DFT results

When HfTiCN (P3m1) is calculated with WC, the density of states within about 0.2 eV of the Fermi level is 0.395 states/eV per atom and the mean Fermi velocity is 4.093 10⁵ m/s.
When Cu3Au-type Pt3Sn (external pressure of 9 GPa) is calculated with SCAN, the density of states within about 0.2 eV of the Fermi level is 0.286 states/eV per atom and the mean Fermi velocity is 3.515 10⁵ m/s.